crystal, symmetry, case, functional, lowest zone-centre optic mode frequency (negative when imaginary) [cm-1]
ScBrI2, C2/m, -, DFT-LDA, 34.48
Ag2Ga2S3Te, C2, -0.75% biaxial strain in the (010) plane, r2SCAN meta-GGA, 24.32
CoIrGe2, Pmn21, +2% uniaxial strain along [010], DFT (PBEsol), 82.45
wurtzite-derived β-CuGaO2, -, -, MACE-MPA-0 (machine-learned potential), 51.96
HfWTi2C4, Pmmm, -, PET-OMat-S (machine-learned potential), 107.6
ZnTe, P6422, +2.25% uniaxial strain along [0001], DFT-LDA, 35.91
Ni3In2Ge, P6/mmm, -2.4% biaxial strain in the (11-20) plane, r2SCAN meta-GGA, -53.85
Sc4In3GaO12, P-1, -, MACE-MPA-0 (machine-learned potential), -123.7